formula	symmetry	case	method	remark	result	observed
Ca7BeMn8Te8O48	P1	-	r²SCAN+U	-	density 4.69 g/cm³; energy above competing phases 22 meV/atom	-
Ac4Si2AsO8Br	P21/m	-	r²SCAN+rVV10	-	volume 17.5 Å³ per atom	-
ThCu₂P₂	P3̄m1, trigonal	elements: metals	r²SCAN+rVV10	-	energy of the cheapest swap of two unlike atoms 3.78 eV	-
Tl₃SbTeS₂	Cm, monoclinic	-	G₀W₀@r²SCAN	-	calculated band gap by G0W0 1.37 eV	-
Si₂P₂H₇	P1̄, triclinic	-	r2SCAN	-	calculated least direct gap 3.20 eV	-
Os₂TaAl	Fm3̄m, cubic	-	r2SCAN	-	density 16.49 g/cm³; energy above competing phases -185 meV/atom; cohesive energy 7.60 eV/atom	-
Pd₂PtAs₆	Pbca, orthorhombic	no spin	r²SCAN+rVV10	-	density 8.79 g/cm³; cohesive energy 4.15 eV/atom; states at Fermi level 0.039 per eV per atom	-
Os₂TaSi	Fm3̄m, cubic	(211) surface plane	r2SCAN	perhaps lowered by a distortion	surface energy 1.40 J/m²	-
NiAs-type BeTe	P6₃/mmc, hexagonal	-	HSE06 with spin-orbit coupling	-	calculated band gap 0.00 eV	BeTe (F-43m): band gap 2.8 eV (indirect)
Fe₁₁Ti(PO₄)₈	P1̄, triclinic	-	r²SCAN+U	-	volume 11.7 Å³ per atom	-
Y₁₂Ta₂WTcO₂₈	P2, monoclinic	-	r2SCAN	-	energy of formation -3.53 eV per atom	-
AgCu2O4	P21/c	(100) surface	r2SCAN	-	work function 5.47 eV	-